{"compound": "Ba6RhPd", "space_group": "C2/m", "system": "neutral Ba vacancy (site 1 of 2), 32-atom cell, from the pure elements", "method": "r²SCAN+SOC", "remark": "doubtful: it includes the strain energy of another functional's geometry", "formation energy [eV]": 1.78}
{"compound": "Co4Cr", "space_group": "No. 12", "system": "neutral H interstitial defect, Co-rich limit, 30-atom supercell", "method": "PBEsol", "remark": "doubtful: it relaxed to a cell whose proportions differ from the given one's by over 8%", "formation energy [eV]": -0.16}